Computed values

crystal & space group & theory & reflectance at a wavelength of 450 nm [%] & reflectance at a wavelength of 550 nm [%] & reflectance at a wavelength of 633 nm [%] & reflectance at a wavelength of 650 nm [%] \\
\hline
Cu2GeTeSe2 & Imm2 & DFT (r2SCAN) & 33 & 33 & 29 & 29 \\
Na2HgIn3 & Pmm2 & DFT (r2SCAN) & 63 & 80 & 81 & 82 \\
Hf3IrPd2Al3 & P-62m & DFT (r2SCAN) & 47 & 57 & 58 & 57 \\
LiRuSn4 & I4/mcm & DFT (r2SCAN) & 54 & 53 & 53 & 54 \\
trigonal CaYNi$_{2}$As$_{2}$ & P-3m1 & DFT (r2SCAN) & 32 & 46 & 39 & 41 \\
orthorhombic YAlB$_{4}$ & Cmmm & DFT (r2SCAN) & 44 & 45 & 49 & 50 \\
tetragonal Ba$_{2}$PdBi$_{5}$ & I4mm & r2SCAN+rVV10 & 50 & 60 & 61 & 61 \\
orthorhombic Ca$_{2}$RhPt$_{2}$ & Immm & DFT (r2SCAN) & 52 & 50 & 51 & 52 \\
AuInGa3 & P21/m & DFT (r2SCAN) & 80 & 81 & 81 & 81 \\
La6RuRhIn2 & R-3 & DFT (r2SCAN) & 47 & 59 & 59 & 59 \\
tetragonal Pd$_{2}$PtBi & P4/mmm & DFT (r2SCAN) & 63 & 66 & 64 & 62 \\
orthorhombic MgAuZn$_{2}$ & Pmmn & DFT (r2SCAN) & 73 & 67 & 64 & 63 \\
monoclinic MoPd$_{4}$Pt & P2/m & DFT (r2SCAN) & 69 & 72 & 72 & 72 \\
tetragonal MgPd$_{12}$Ga$_{3}$ & P4/mmm & DFT (r2SCAN) & 62 & 64 & 60 & 60 \\
Mg8Pt2Cu & C2/m & DFT (r2SCAN) & 71 & 77 & 78 & 78 \\
Ti3Co2Au & P4/mmm & DFT (r2SCAN) & 51 & 43 & 47 & 48 \\